- Mg-substituted wurtzite ZnS (25% cation-site substitution), fully relaxed, single Zn36Mg12S48 SQS: r2SCAN+rVV10 (remark: not checked against measurements) a 3.846 Å, cell parameter c 6.284 Å
- bare NiAl(110) surface, ordered monolayer of the thiol C2H6S (R-SH → RS* + ½ H2, R = ethyl), 2-molecule cell, 3.46 molecules/nm²: rev-vdW-DF2 (remark: this kind of calculation missed its lab check) z_max(molecules) − z_max(uncoated surface), excluding H atoms 3.5 Å
- reaction Si(OH)3-OSi(CH3)3 + OH⁻ (aqueous Si–O cleavage, cluster model for silylated oxides or low-k films), microsolvated by 3 extra waters, 1 mol/L etchant, associative route: ωB97M-V/SMD//B3LYP-D4 (remark: this method missed its lab check) ΔG‡(25 °C, largest rise from reactants or any earlier minimum) 49.8 kJ mol⁻¹, log10 k (Eyring, per bond, k in s⁻¹, 25 °C, 1 M etchant) 4.1, log10 of the bimolecular Eyring rate constant per bond (L mol⁻¹ s⁻¹, 25 °C, dilute limit) 5.6
- amorphous SiO2 with a surface OH density of 4.1 nm⁻², band of the O-C stretch of CH3 bonded to O (mixed with the Si-O stretch of O bonded to Hf and Si; 2 modes per cell) at the reacting site after the step O-H* + O-Hf(OMe)3* → (O)2Hf(OMe)2* + MeOH (earlier: Hf(OMe)4 monomer binds at O-H and loses OMe as MeOH), simulation cell of 1.5 nm²: r2SCAN+rVV10 (remark: such values missed their lab check in r2SCAN+rVV10; one small patch, and a learned potential made the glass; the product may have lower forms) ω_harm (lowest mode of the band) 1095 cm^-1, highest harmonic frequency in the band 1129 cm^-1, harmonic wavenumber for polarization perpendicular to the surface 1118 cm^-1, harmonic vibrational frequency (E ∥ surface) 1099 cm^-1
- clean anatase-TiO2(101) slab, F atom (bonded to Cl) of intact adsorbed ClF3, coverage 0.86 × 10¹⁴ cm⁻²: r2SCAN ΔSCF on r2SCAN+rVV10 geometries (remark: not checked against measurements; at best metastable, as a reacted form is lower) initial-state part of the F 1s shift (relative to F bonded to Cl in gaseous ClF3, 1.61 Å from its heavy neighbour) -1.34 eV
- InAlP2 (space group P-4m2), interstitial Mg: HSE (remark: the guest may have taken a host atom's site) distance between Mg and its nearest neighbor P in the 0 charge state 2.37 Å
- SiH3(NMe2) adsorbed on fluorinated wurtzite ZnO(0001), with 5.6 bridging F per nm², non-dissociative adsorption, θ = 0.92 nm⁻²: r2SCAN+rVV10 (remark: not checked against measurements; the slab has an unscreened polarization field; a bond of the surface opens) adsorption energy E_ads (negative = exothermic) -1.76 eV
- amorphous HfO2 with 6.7 F per nm², band of the antisymmetric Hf-O stretch of O bonded to three Hf (mixed with the Hf-F stretch of F bonded to Hf; one mode per cell), 1.2 nm² cell: rev-vdW-DF2 (remark: not checked against measurements; one small patch, and a learned potential made the glass) integrated IR absorption intensity per cell, polarised along the surface normal 7.2 km/mol